| compound | case | theory | remark | result |
|---|---|---|---|---|
| an O vacancy near the interface of amorphous Al2O3 on amorphous SiO2 | 6.1 Å into the amorphous SiO2 from interface 1, total charge 0, reaction: among the atoms of Si-Si + HF, a step that breaks F-H and forms Si-H and Si-F | RPBE | one path at one site in one model; may include a change elsewhere in the stack; the reactants have a lower arrangement; not checked against measurements | formation energy of the initial state from the neutral site and gas-phase HF 0.39 eV |
| a regular Si-O bond near the interface of HfO2 on Si(001) | 0.4 Å into the Si from interface 1, the upper (001) face of Si against HfO2, total charge 0, reaction: among the atoms of Si-O + HF, a step that breaks Si-O, Hf-O, O-Hf, O-H, Hf-F, Hf-O, O-Hf, Hf-O and Hf-F and forms Si-F, O-H, O-Hf, O-Hf, Hf-O, Hf-O and O-Hf | RPBE | one path at one site in one model; may include a change elsewhere in the stack; not checked against measurements | formation energy of the initial state from the neutral site and gas-phase HF 0.09 eV; energy of the final state with respect to the neutral site plus free HF 2.04 eV |
| O vacancy near the interface of SiO2 on the polar faces of GaN | 1.1 Å into the amorphous SiO2 from interface 2, the N face, (000-1), of GaN against SiO2, total charge 0, reaction: Si-Si + HF → Si-F + H-Si | r²SCAN+rVV10 | one path at one site in one model; not checked against measurements | formation energy of the initial state from the neutral site and gas-phase HF -0.61 eV; energy of the final state with respect to the neutral site plus free HF -0.63 eV |